- K3CrS4 (space group Fmm2): r²SCAN E_form -1.11 eV per atom